Calculated properties

| Crystal | Space group | System | Method | Remark | Result |
|---|---|---|---|---|---|
| Mo self-adatom at a close-packed step on Mo(110), Co impurities filling alternate edge positions | - | - | transition-state theory on RPBE with PBEsol's prefactor | the same calculation in r2SCAN+rVV10 missed its lab check on barriers; the added element's arrangement is assumed | rate per path of hopping along the step's foot (25 °C) 27 s⁻¹; rate per path of hopping along the step's foot (100 °C) 4500 s⁻¹; rate per path of hopping along the step's foot (250 °C) 1.6e+06 s⁻¹; rate per path of hopping along the step's foot (400 °C) 4e+07 s⁻¹ |
| pristine Si0.5Ge0.5(100) in the p(2×2) asymmetric-dimer configuration | - | recoil ejection of Si from the surface, kick along the outward normal to the Si atom, which has 2 Si-Ge and 1 Si-Si bonds to the surface and lies 0.90 Å below the highest atom, 1.22 nm² cell at 0 K | RPBE on r2SCAN geometries | not checked against measurements | frozen-atom removal energy (to take neutral Si far away with every atom frozen) 5.38 eV |
| amorphous SiO2 with a methylated surface, used as a model of SiOCH, having 2.8 Si-CH3 and 1.4 OH per square nanometer | - | reaction O-H* + MoCl5 → O-MoCl4* + HCl at a full inhibitor layer of bis(dimethylamino)dimethylsilane (bound by SiMe2(NMe2)2 + H* → SiC4H12N* + C2H7N; 0.7 per nm²), surface cell area 1.45 nm², p = 10 Pa | transition-state theory on optB88-vdW//r2SCAN+rVV10 | not checked against measurements; its electronic state is in doubt; one patch of a glass that a learned potential made; the slab may have a lower form; with estimated vibrations | log10 of the reverse rate constant in s⁻¹ (400 °C) 4.5; log10 of the reaction probability per collision (400 °C) -14.9 |
| rock-salt MgO | - | Se replacing O, neutral defects, 1 × 10²⁰ cm⁻³, 300 K, RTA | PBEsol (partly with r2SCAN force constants) + T-matrix and Boltzmann transport | the same calculation in r2SCAN missed its lab check | phonon frequency (below which 50% of the heat is carried) 5.6 THz; phonon mean free path (below which 50% of the heat is carried) 29 nm |
| unimolecular decomposition of the free SiF2ClI cation to Cl + SiF2I⁺ | - | - | ωB97M-V//ωB97X-D3(BJ) | not checked against measurements | dissociation energy at 0 K 2.85 eV |
| N2O(a) → NO(a) + N(a) on the Ni(111) facet | - | - | optB88-vdW//rev-vdW-DF2 | not checked against measurements | reaction energy (each species adsorbed separately) -1.63 eV |
| beta-Si3N4 | P63/m | O-Mg pair (O_N–Mg_Si), charge +1, spin 1, on the N site with 3 Si at a mean 1.74 Å, about C1 symmetry, nucleus: Si with 4 N at 1.71 to 1.74 Å, 1.74 Å from the atom with the most spin | HSE06 | the isotropic part lacks core polarization | isotropic ²⁹Si hyperfine coupling a 14.2 MHz; axial ²⁹Si hyperfine coupling b (A∥ = a + 2b) -0.18 MHz |
| oxygen vacancy with adjacent nitrogen substitution (2 N for 2 O) close to the interface of amorphous SiO2 on amorphous InGaZnO4 (model 2) | - | 3.2 Å into the a-InGaZnO4 from interface 1 | HSE06 | one site in one model | net spin moment (charge state 0) 0.00 μB |